Simulation summary

crystal & space group & case & theory & remark & result \\
\hline
tetragonal NaCdSb & P4/nmm & Hg substitutional on Cd (HgCd), 1 in 8 & optB86b-vdW & doubtful: it includes the strain energy of another functional's geometry & ΔE$_{sub}$ 0.38 eV \\
α-La$_{2}$W$_{2}$O$_{9}$ & - & Pb substitutional on La (PbLa) (site 2 of 2), 1 in 4 & r2SCAN meta-GGA & - & cell parameter a 7.006 Å; b 7.306 Å; c-axis length 7.322 Å; average of the 9 shortest interatomic distances from the doping site 2.564 Å; relative change in volume per atom -0.421 % \\
RuNi5 & Pmmn & (010) surface, 7.5 Å film & r²SCAN+rVV10 & - & WF 4.54 eV \\
orthorhombic LaIrZn & Imma & - & HSE06 hybrid DFT & - & calculated bandgap 0.00 eV \\
tetragonal SrScP & P4/nmm & (100) face, 10.4 Å film & HSE06 hybrid DFT & - & mean density of states in a window of roughly ±0.2 eV centred on E$_{F}$ 0.514 states/eV per atom \\
CrIr$_{5}$ & - & (10$\bar{1}$0) slab, about 12 Å thick ({11-20} on the underlying hexagonal axes), with Rh for the outermost Ir & DFT-LDA & - & WF 4.55 eV \\
Mg10 S1 Se1 Te8 & C222 & - & PET-OMat-S+D3(BJ) (machine-learned potential) & - & mean atomic volume 31.0 Å3/atom \\
BaBS3 & P1 & Sr substituting for Ba (10-fold site), 1 in 6 & AM05 & - & calculated largest gap near E$_{F}$ 1.753 eV; calculated HOMO-LUMO gap 1.753 eV \\